trigonal SnGe2O6 (space group P-31m, trigonal) by DFT-HSE06 → computed smallest direct gap 3.493 eV
rhombohedral Na2LaO6I (space group R-3, rhombohedral), +1% biaxial strain in the (11-20) plane by DFT-PBEsol (remark: without LO-TO splitting) → highest optical phonon frequency at Γ 724 cm-1
tetragonal Cs2NaInBr5Cl (space group I4mm, tetragonal) by DFT-PBEsol → maximum zone-centre vibrational frequency of the computational cell 244.3 cm-1, mixing energy relative to Cs2NaInCl6 and Cs2NaInBr6 in the Fm-3m structure 1.587 meV/atom
rhombohedral ordered Mg0.75Zn0.25Se (space group R-3m, rhombohedral) by DFT-PBEsol → harmonic mean of the directional hole effective masses 0.563 mₑ, GH 41.06 GPa, Hill Young's modulus EH 102.8 GPa, elastic stiffness coefficient c11 124.2 GPa, elastic stiffness coefficient c12 43.50 GPa
monoclinic As4Te4SeS (space group P2/m, monoclinic) by HSE06+D3(BJ) → average volume per atom 24.1 A^3/atom
tetragonal ordered In0.25Al0.75Sb (space group I-42m, tetragonal), +2% biaxial strain in the (100) plane by DFT-r2SCAN (remark: without LO-TO splitting) → highest optical phonon frequency at Γ 321 cm-1
monoclinic Mg2CdHgZn2Te6 (space group P2, monoclinic), -1.2% biaxial strain in the (001) plane by r²SCAN+SOC → computed smallest direct gap 0.837 eV
triclinic Cd2GeSiAsP3 (space group P1, triclinic) by DFT-r2SCAN (remark: doubtful) → CBM effective mass 0.24 mₑ
InGaMo2O8 (space group P-3m1) by SCAN → computed smallest direct gap 3.426 eV
rhombohedral B4PNSb2 (space group R3m, rhombohedral) by DFT-HSE06 (remark: without LO-TO splitting) → highest optical phonon frequency at Γ 989 cm-1
tetragonal LaAu2Zn2 (space group I4/mmm, tetragonal), +1.5% uniaxial strain along [001] by DFT-r2SCAN → a-axis lattice constant 4.152 Å, cell length c 12.11 Å, density 10.55 g/cm³, ⟨dNN⟩ 2.756 Å, shortest La–neighbor distance in the first coordination shell 3.258 Å, maximum distance from La to its first-shell neighbors 3.258 Å
tetragonal V2PdCu (space group P4/mmm, tetragonal), on the lattice of V2NiCu by SG4 → electronic DOS in a window of about ±0.2 eV centered on the Fermi energy 0.950 states/eV per atom, avg. Fermi velocity vF 3.669 10⁵ m/s